Calculated properties

formula & symmetry & case & functional & charge-state +1 formation energy (E$_F$ at the VB maximum) [eV] & charge-state 0 formation energy (E$_F$ at the VB maximum) [eV] & charge-state -1 formation energy (E$_F$ at the VB maximum) [eV] & charge-state -3 formation energy (E$_F$ at the VB maximum) [eV] \\
\hline
monoclinic YBiSe$_3$ & P2$_1$/m, #11 & bismuth vacancy, growth conditions giving the lowest defect formation energy & r2SCAN+rVV10 with HSE06 band edges & 1.07 & 2.12 & 2.36 & 4.09 \\